barium aluminum gallium oxide BaAl2Ga2O7 (P6_3/m, hexagonal), under an applied pressure of 4.5 GPa / DFT-PBEsol / hole mass (harmonic mean over directions) 2.158 m_e / shear modulus (Hill average) 77.17 GPa / Young's modulus (Hill average) 201.3 GPa / elastic constant C11 270.5 GPa / elastic constant C12 137.2 GPa
Nb-Pt compound Nb2Pt (P4/nmm, tetragonal) / DFT-r2SCAN / density 12.24 g/cm³ / mean distance to the nearest neighbour 2.740 Å / lattice constant a 3.352 Å / lattice constant c 9.199 Å / mean distance from the Pt site to its 14 nearest neighbours 2.979 Å
magnesium mercury zinc selenide Mg2Hg2ZnSe5 (R3m, rhombohedral) / DFT-HSE06 / formation energy -0.84 eV/atom
Pd-Au-Sn compound Pd12AuSn3 (P4/mmm, tetragonal) / MACE-MPA-0 (machine-learned potential) (remark: without LO-TO splitting) / highest zone-center phonon frequency 186 cm-1
strontium silver silicide SrAg2Si2 (I4/mmm, tetragonal), (001) in-plane biaxial strain of +1% / DFT-r2SCAN / density of states within about 0.2 eV of the Fermi level 0.299 states/eV per atom / energy relative to the unstrained cell 1.385 meV/atom / mean in-plane stress, positive in tension 1.147 GPa
Sr2TaNO3 (Immm), at 2 GPa / M11 / theoretical band gap 7.06 eV
AlGa2PAs2 (Imm2, orthorhombic), (010) in-plane biaxial strain of -2% / DFT (LDA) / volume 21.0 Å³/atom
barium niobium boride BaNbB4 (P6/mmm, hexagonal) / DFT (LDA) / volume 11.5 Å³/atom